Simulation summary

Formula & Space group & Case & Method & Result \\
\hline
RbBrF2 & R-3m & -1.5% biaxial strain in the (0001) plane & vdW-DF-cx & energy relative to the unstrained structure 0.818 meV/atom; mean in-plane normal stress in the tension-positive convention -0.310 GPa \\
In3GaSe3S & Cm & +1.5% uniaxial strain along [001] & DFT (LDA) & energy relative to the unstrained structure 1.245 meV/atom; axial stress under uniaxial loading (tensile positive) 1.006 GPa \\
orthorhombic AlNbO4 & Pnc2 & +2.4% uniaxial strain along [100] & SevenNet-0 (machine-learned potential) & energy relative to the unstrained structure 4.751 meV/atom; axial stress under uniaxial loading (tensile positive) 6.122 GPa \\
rhombohedral KN3 & R-3m & +6.75% shear strain between [1-100] and [11-20] & DFT (LDA) & energy relative to the unstrained structure 1.435 meV/atom; shear stress component 0.369 GPa \\
trigonal VWCN & P3m1 & +0.8% uniaxial strain along [11-20] & PET-OMat-S (machine-learned potential) & energy relative to the unstrained structure 1.080 meV/atom; axial stress under uniaxial loading (tensile positive) 4.479 GPa \\
tetragonal Zn2GaPN4 & I-4 & +2% biaxial strain in the (001) plane & PBEsol+U & energy relative to the unstrained structure 6.026 meV/atom; mean in-plane normal stress in the tension-positive convention 4.778 GPa \\
tetragonal AgZnAsO4 & I-4 & +1.5% biaxial strain in the (001) plane & DFT (r2SCAN) & energy relative to the unstrained structure 1.061 meV/atom; mean in-plane normal stress in the tension-positive convention 0.755 GPa \\
tetragonal LiCuSc2Se4 & I-42m & +5.4% shear strain between [100] and [001] & DFT (r2SCAN) & energy relative to the unstrained structure 3.455 meV/atom; shear stress component 0.819 GPa \\
wurtsalt ZnZrN2 & P3m1 & -1.5% biaxial strain in the (0001) plane & DFT (r2SCAN) & energy relative to the unstrained structure 8.339 meV/atom; mean in-plane normal stress in the tension-positive convention -7.175 GPa \\
MgGeN2 & R-3m & -1.5% biaxial strain in the (10-10) plane & N12 & energy relative to the unstrained structure 6.525 meV/atom; mean in-plane normal stress in the tension-positive convention -7.522 GPa \\
rutile SnO2 & - & +0.75% biaxial strain in the (100) plane & WC & energy relative to the unstrained structure 1.105 meV/atom; mean in-plane normal stress in the tension-positive convention 1.956 GPa \\
tetragonal K3VO4 & I-42m & +2% biaxial strain in the (001) plane & DFT (r2SCAN) & energy relative to the unstrained structure 1.314 meV/atom; mean in-plane normal stress in the tension-positive convention 0.490 GPa \\
ZrSnPtS6 & P3m1 & +1.5% shear strain between [11-20] and [1-100] & rVV10 & energy relative to the unstrained structure 0.813 meV/atom; shear stress component 0.792 GPa \\
trigonal LiIrTe2 & P-3m1 & +4.5% shear strain between [11-20] and [1-100] & DFT-PBEsol & energy relative to the unstrained structure 7.102 meV/atom; shear stress component 2.351 GPa \\
cubic ZrCoAs & F-43m & +2.4% biaxial strain in the (001) plane, other dimensions held & DFT (LDA) & energy relative to the unstrained structure 21.98 meV/atom; mean in-plane normal stress in the tension-positive convention 9.004 GPa \\
rhombohedral ordered Mg0.5Zn0.5O & R-3m & +5.4% shear strain between [0001] and [11-20] & DFT-PBEsol & energy relative to the unstrained structure 6.045 meV/atom; shear stress component 3.745 GPa \\
tetragonal CsZnTlF4 & I4mm & +3% uniaxial strain along [001] & r²SCAN+SOC & energy relative to the unstrained structure 1.651 meV/atom; axial stress under uniaxial loading (tensile positive) 0.922 GPa \\
hexagonal LaCuO2 & P6_3/mmc & +0.5% biaxial strain in the (0001) plane & AM05 & energy relative to the unstrained structure 0.513 meV/atom; mean in-plane normal stress in the tension-positive convention 0.897 GPa \\
tetragonal ZrRh2Li & P4/mmm & +3.6% shear strain between [110] and [001] & MACE-MPA-0 (machine-learned potential) & energy relative to the unstrained structure 4.351 meV/atom; shear stress component 2.511 GPa \\
Zn2SnGeN4 & I-4 & +0.5% uniaxial strain along [001] & DFT (r2SCAN) & energy relative to the unstrained structure 0.131 meV/atom; axial stress under uniaxial loading (tensile positive) 0.681 GPa \\
TiRh2Ge2 & I4/mmm & +1% biaxial strain in the (001) plane & PET-OMat-S (machine-learned potential) & energy relative to the unstrained structure 1.945 meV/atom; mean in-plane normal stress in the tension-positive convention 1.867 GPa \\
hexagonal CdTe & - & +2% biaxial strain in the (11-20) plane & DFT (r2SCAN) & energy relative to the unstrained structure 5.454 meV/atom; mean in-plane normal stress in the tension-positive convention 1.247 GPa \\
orthorhombic Ba2Tl2O5 & Ima2 & +2.4% biaxial strain in the (001) plane & DFT (r2SCAN) & energy relative to the unstrained structure 9.042 meV/atom; mean in-plane normal stress in the tension-positive convention 3.236 GPa \\
γ-TeO2 & P212121 & +1.5% shear strain between [010] and [001] & DFT-PBEsol & energy relative to the unstrained structure 0.510 meV/atom; shear stress component 0.718 GPa \\